First-principles data

## isolated neutral Li–Kr diatomic system, lowest-lying state found, measured from the free-atom dissociation limit
scalar-relativistic MP2 results
remark: not checked against measurements
interaction energy ΔE_int at 1.4 Å: 8.045 eV
interaction energy ΔE_int at 1.5 Å: 5.511 eV
interaction energy ΔE_int at 1.6 Å: 3.767 eV
interaction energy ΔE_int at 1.8 Å: 1.770 eV
interaction energy ΔE_int at 2 Å: 0.863 eV
interaction energy ΔE_int at 2.2 Å: 0.459 eV

## isolated neutral Y–Pt diatomic system, lowest-lying state found, measured from the free-atom dissociation limit
scalar-relativistic r2SCAN results
remark: not checked against measurements; lacks spin-orbit coupling, which matters here
interaction energy ΔE_int at 1.8 Å: -0.851 eV
interaction energy ΔE_int at 2 Å: -4.465 eV

## isolated neutral Pd–Hf diatomic system, lowest-lying state found, measured from the free-atom dissociation limit
scalar-relativistic CCSD(T) results
remark: not checked against measurements; lacks spin-orbit coupling, which matters here; less sure, as one determinant describes the pair poorly
interaction energy ΔE_int at 1.2 Å: 83.23 eV

## an isolated pair of neutral Ti and Tc atoms, lowest electronic state found, relative to the separate atoms
scalar-relativistic PBE0 results
remark: not checked against measurements
interaction energy ΔE_int at 0.25 Å: 9781.0 eV
interaction energy ΔE_int at 0.3 Å: 6517.9 eV
interaction energy ΔE_int at 0.35 Å: 4366.1 eV
interaction energy ΔE_int at 0.4 Å: 3032.9 eV
interaction energy ΔE_int at 0.45 Å: 2180.1 eV
interaction energy ΔE_int at 0.5 Å: 1602.0 eV

## isolated neutral He–As diatomic system, lowest-lying state found, measured from the free-atom dissociation limit
scalar-relativistic PBE0 results
remark: not checked against measurements
interaction energy ΔE_int at 1.3 Å: 4.375 eV
interaction energy ΔE_int at 1.4 Å: 3.358 eV
interaction energy ΔE_int at 1.5 Å: 2.731 eV
interaction energy ΔE_int at 1.6 Å: 2.342 eV
interaction energy ΔE_int at 1.8 Å: 1.714 eV
interaction energy ΔE_int at 2 Å: 0.954 eV

## an isolated pair of neutral Br and Tl atoms, lowest electronic state found, relative to the separate atoms
scalar-relativistic Hartree-Fock results
remark: not checked against measurements; lacks spin-orbit coupling, which matters here
interaction energy ΔE_int at 1.1 Å: 158.7 eV
interaction energy ΔE_int at 1.2 Å: 103.2 eV
interaction energy ΔE_int at 1.3 Å: 68.08 eV
interaction energy ΔE_int at 1.4 Å: 45.13 eV
interaction energy ΔE_int at 1.5 Å: 29.76 eV
interaction energy ΔE_int at 1.6 Å: 19.30 eV

## isolated neutral Co–Bi diatomic system, lowest-lying state found, measured from the free-atom dissociation limit
scalar-relativistic ωB97M-V results
remark: not checked against measurements; lacks spin-orbit coupling, which matters here
interaction energy ΔE_int at 1 Å: 196.1 eV
interaction energy ΔE_int at 1.1 Å: 126.0 eV
interaction energy ΔE_int at 1.2 Å: 80.44 eV
interaction energy ΔE_int at 1.3 Å: 51.94 eV
interaction energy ΔE_int at 1.4 Å: 34.07 eV
interaction energy ΔE_int at 1.5 Å: 21.80 eV

## an isolated pair of neutral Mg and Rb atoms, lowest electronic state found, relative to the separate atoms
scalar-relativistic ωB97M-V results
remark: not checked against measurements
interaction energy ΔE_int at 0.5 Å: 936.7 eV
interaction energy ΔE_int at 0.6 Å: 543.0 eV
interaction energy ΔE_int at 0.7 Å: 321.8 eV
interaction energy ΔE_int at 0.8 Å: 202.5 eV
interaction energy ΔE_int at 0.9 Å: 135.5 eV
interaction energy ΔE_int at 1 Å: 94.98 eV

## an isolated pair of neutral Fe and Hg atoms, lowest electronic state found, relative to the separate atoms
scalar-relativistic MP2 results
remark: not checked against measurements
interaction energy ΔE_int at 1.5 Å: 22.14 eV
interaction energy ΔE_int at 1.8 Å: 6.586 eV
interaction energy ΔE_int at 2.4 Å: 0.556 eV
interaction energy ΔE_int at 2.6 Å: 0.225 eV

## isolated neutral Mn–Ir diatomic system, lowest-lying state found, measured from the free-atom dissociation limit
scalar-relativistic LDA results
remark: not checked against measurements
interaction energy ΔE_int at 0.7 Å: 704.2 eV
interaction energy ΔE_int at 0.8 Å: 394.3 eV
interaction energy ΔE_int at 0.9 Å: 227.1 eV

## isolated neutral Co–Ag diatomic system, lowest-lying state found, measured from the free-atom dissociation limit
scalar-relativistic r2SCAN results
remark: not checked against measurements; r2SCAN's free Co atom has a configuration that isn't the lowest in CCSD(T)
interaction energy ΔE_int at 1.6 Å: 7.967 eV
interaction energy ΔE_int at 1.8 Å: 1.879 eV
interaction energy ΔE_int at 2 Å: -0.603 eV
interaction energy ΔE_int at 2.2 Å: -1.497 eV

## isolated neutral Ca–Xe diatomic system, lowest-lying state found, measured from the free-atom dissociation limit
scalar-relativistic PBE0 results
remark: not checked against measurements
interaction energy ΔE_int at 3.25 Å: 0.304 eV
interaction energy ΔE_int at 3.5 Å: 0.176 eV
interaction energy ΔE_int at 3.75 Å: 0.097 eV
interaction energy ΔE_int at 4 Å: 0.048 eV
interaction energy ΔE_int at 4.4 Å: 0.008 eV

## isolated neutral Na–Tl diatomic system, lowest-lying state found, measured from the free-atom dissociation limit
scalar-relativistic MP2 results
remark: not checked against measurements; lacks spin-orbit coupling, which matters here
interaction energy ΔE_int at 2.6 Å: -0.182 eV
interaction energy ΔE_int at 2.8 Å: -0.473 eV

## an isolated pair of neutral Sn and Pt atoms, lowest electronic state found, relative to the separate atoms
scalar-relativistic r2SCAN results
remark: not checked against measurements
interaction energy ΔE_int at 0.9 Å: 492.5 eV
interaction energy ΔE_int at 1 Å: 311.8 eV

## isolated neutral Rb–Y diatomic system, lowest-lying state found, measured from the free-atom dissociation limit
scalar-relativistic MP2 results
remark: not checked against measurements
interaction energy ΔE_int at 1 Å: 204.5 eV
interaction energy ΔE_int at 1.1 Å: 140.2 eV
interaction energy ΔE_int at 1.2 Å: 97.90 eV
interaction energy ΔE_int at 1.3 Å: 67.91 eV
interaction energy ΔE_int at 1.4 Å: 47.78 eV
interaction energy ΔE_int at 1.5 Å: 34.01 eV

## an isolated pair of neutral Cd and Re atoms, lowest electronic state found, relative to the separate atoms
scalar-relativistic CCSD(T) results
remark: not checked against measurements
interaction energy ΔE_int at 0.4 Å: 8022.8 eV
interaction energy ΔE_int at 1 Å: 271.2 eV

## an isolated pair of neutral Au and Hg atoms, lowest electronic state found, relative to the separate atoms
scalar-relativistic LDA results
remark: not checked against measurements
interaction energy ΔE_int at 1 Å: 375.2 eV
interaction energy ΔE_int at 1.1 Å: 241.5 eV
interaction energy ΔE_int at 1.2 Å: 156.8 eV
interaction energy ΔE_int at 1.3 Å: 102.0 eV
interaction energy ΔE_int at 1.4 Å: 66.70 eV
interaction energy ΔE_int at 1.5 Å: 43.15 eV

## isolated neutral Ga–In diatomic system, lowest-lying state found, measured from the free-atom dissociation limit
scalar-relativistic LDA results
remark: not checked against measurements
interaction energy ΔE_int at 0.7 Å: 702.3 eV
interaction energy ΔE_int at 0.8 Å: 432.5 eV
interaction energy ΔE_int at 0.9 Å: 272.4 eV
interaction energy ΔE_int at 1 Å: 169.5 eV
interaction energy ΔE_int at 1.1 Å: 105.1 eV
interaction energy ΔE_int at 1.2 Å: 65.66 eV

## isolated neutral F–Cs diatomic system, lowest-lying state found, measured from the free-atom dissociation limit
scalar-relativistic CCSD(T) results
remark: not checked against measurements
interaction energy ΔE_int at 1.1 Å: 46.37 eV
interaction energy ΔE_int at 1.2 Å: 27.44 eV
interaction energy ΔE_int at 1.3 Å: 15.93 eV
interaction energy ΔE_int at 1.4 Å: 8.759 eV
interaction energy ΔE_int at 1.5 Å: 4.107 eV
interaction energy ΔE_int at 1.6 Å: 0.968 eV

## isolated neutral Li–Mo diatomic system, lowest-lying state found, measured from the free-atom dissociation limit
scalar-relativistic PBE0 results
remark: not checked against measurements
interaction energy ΔE_int at 0.1 Å: 8637.6 eV
interaction energy ΔE_int at 0.125 Å: 5962.9 eV
interaction energy ΔE_int at 0.15 Å: 4313.5 eV
interaction energy ΔE_int at 0.2 Å: 2514.7 eV
interaction energy ΔE_int at 0.25 Å: 1632.2 eV
interaction energy ΔE_int at 0.3 Å: 1124.1 eV

## isolated neutral Mg–In diatomic system, lowest-lying state found, measured from the free-atom dissociation limit
scalar-relativistic ωB97M-V results
remark: not checked against measurements
interaction energy ΔE_int at 1.8 Å: 5.920 eV
interaction energy ΔE_int at 2 Å: 2.996 eV
interaction energy ΔE_int at 2.2 Å: 1.369 eV
interaction energy ΔE_int at 2.4 Å: 0.489 eV
interaction energy ΔE_int at 2.6 Å: 0.041 eV
interaction energy ΔE_int at 2.8 Å: -0.165 eV

## isolated neutral Li–Fe diatomic system, lowest-lying state found, measured from the free-atom dissociation limit
scalar-relativistic PBE0 results
remark: not checked against measurements
interaction energy ΔE_int at 0.7 Å: 62.25 eV
interaction energy ΔE_int at 0.8 Å: 36.92 eV
interaction energy ΔE_int at 0.9 Å: 22.26 eV
interaction energy ΔE_int at 1 Å: 14.00 eV
interaction energy ΔE_int at 1.1 Å: 8.881 eV
interaction energy ΔE_int at 1.2 Å: 5.800 eV

## isolated neutral Mg–Si diatomic system, lowest-lying state found, measured from the free-atom dissociation limit
scalar-relativistic r2SCAN results
remark: not checked against measurements
interaction energy ΔE_int at 0.8 Å: 103.6 eV
interaction energy ΔE_int at 0.9 Å: 66.97 eV
interaction energy ΔE_int at 1 Å: 45.43 eV
interaction energy ΔE_int at 1.1 Å: 32.05 eV
interaction energy ΔE_int at 1.2 Å: 23.23 eV
interaction energy ΔE_int at 1.3 Å: 17.06 eV

## isolated neutral Ag–Pt diatomic system, lowest-lying state found, measured from the free-atom dissociation limit
scalar-relativistic ωB97M-V results
remark: not checked against measurements
interaction energy ΔE_int at 0.4 Å: 8145.2 eV
interaction energy ΔE_int at 0.45 Å: 5651.6 eV
interaction energy ΔE_int at 0.5 Å: 4040.1 eV
interaction energy ΔE_int at 0.6 Å: 2215.7 eV
interaction energy ΔE_int at 0.7 Å: 1271.4 eV
interaction energy ΔE_int at 0.8 Å: 742.9 eV

## isolated neutral Na–Sr diatomic system, lowest-lying state found, measured from the free-atom dissociation limit
scalar-relativistic MP2 results
remark: not checked against measurements
interaction energy ΔE_int at 0.3 Å: 3282.5 eV
interaction energy ΔE_int at 0.35 Å: 2237.9 eV
interaction energy ΔE_int at 0.4 Å: 1588.9 eV
interaction energy ΔE_int at 0.45 Å: 1169.4 eV
interaction energy ΔE_int at 0.5 Å: 882.8 eV
interaction energy ΔE_int at 0.6 Å: 511.7 eV

## isolated neutral H–Kr diatomic system, lowest-lying state found, measured from the free-atom dissociation limit
scalar-relativistic PBE0 results
remark: not checked against measurements
interaction energy ΔE_int at 1.2 Å: 4.831 eV
interaction energy ΔE_int at 1.3 Å: 3.540 eV
interaction energy ΔE_int at 1.4 Å: 2.625 eV
interaction energy ΔE_int at 1.5 Å: 1.961 eV
interaction energy ΔE_int at 1.6 Å: 1.471 eV
interaction energy ΔE_int at 1.8 Å: 0.836 eV

## isolated neutral Nb–Ru diatomic system, lowest-lying state found, measured from the free-atom dissociation limit
scalar-relativistic PBE0 results
remark: not checked against measurements
interaction energy ΔE_int at 1.3 Å: 33.26 eV
interaction energy ΔE_int at 1.4 Å: 17.05 eV
interaction energy ΔE_int at 1.5 Å: 7.160 eV
interaction energy ΔE_int at 1.6 Å: 1.359 eV
interaction energy ΔE_int at 1.8 Å: -3.407 eV
interaction energy ΔE_int at 2 Å: -4.045 eV

## isolated neutral N–P diatomic system, lowest-lying state found, measured from the free-atom dissociation limit
scalar-relativistic r2SCAN results
remark: not checked against measurements
interaction energy ΔE_int at 0.35 Å: 752.0 eV
interaction energy ΔE_int at 0.4 Å: 531.8 eV
interaction energy ΔE_int at 0.45 Å: 386.6 eV
interaction energy ΔE_int at 0.5 Å: 288.6 eV
interaction energy ΔE_int at 0.6 Å: 172.9 eV
interaction energy ΔE_int at 0.7 Å: 110.6 eV

## an isolated pair of neutral Sc and As atoms, lowest electronic state found, relative to the separate atoms
scalar-relativistic PBE0 results
remark: not checked against measurements
interaction energy ΔE_int at 1.2 Å: 46.09 eV
interaction energy ΔE_int at 1.3 Å: 30.05 eV
interaction energy ΔE_int at 1.4 Å: 19.29 eV
interaction energy ΔE_int at 1.5 Å: 11.99 eV
interaction energy ΔE_int at 1.6 Å: 7.072 eV
interaction energy ΔE_int at 1.8 Å: 1.210 eV

## isolated neutral P–Pd diatomic system, lowest-lying state found, measured from the free-atom dissociation limit
scalar-relativistic ωB97M-V results
remark: not checked against measurements
interaction energy ΔE_int at 0.6 Å: 728.5 eV
interaction energy ΔE_int at 0.7 Å: 443.7 eV
interaction energy ΔE_int at 0.8 Å: 276.1 eV
interaction energy ΔE_int at 0.9 Å: 166.9 eV
interaction energy ΔE_int at 1 Å: 100.2 eV
interaction energy ΔE_int at 1.1 Å: 60.48 eV

## isolated neutral F–Tc diatomic system, lowest-lying state found, measured from the free-atom dissociation limit
scalar-relativistic r2SCAN results
remark: not checked against measurements
interaction energy ΔE_int at 0.5 Å: 778.7 eV
interaction energy ΔE_int at 0.6 Å: 424.4 eV
interaction energy ΔE_int at 0.7 Å: 231.9 eV

## isolated neutral Ru–Bi diatomic system, lowest-lying state found, measured from the free-atom dissociation limit
scalar-relativistic MP2 results
remark: not checked against measurements; lacks spin-orbit coupling, which matters here; far from CCSD(T), as second order isn't enough
interaction energy ΔE_int at 2.2 Å: -3.046 eV